DFT results

HfO2/SiO2 on Si0.75Ge0.25(001) strained to Si, added Sb atom (bonded to 1 O at 1.96 Å and 2 Ge at 2.63 Å; at the Si0.75Ge0.25/SiO2 interface at the channel's lower face) at a Si dangling bond (backed by two Ge and one O) with Sb in place of the Si (charge 0; at the Si0.75Ge0.25/SiO2 interface at the channel's lower face) in a stack
functional: HSE06 ΔSCF
remark: atoms' shifts narrowly missed their lab check; one small model of the interface; the alloy is an ordered stand-in
Sb 3d binding energy relative to gas-phase SbH3 (solid referenced to the Si0.75Ge0.25 valence band maximum, gas to the vacuum level): -7.01 eV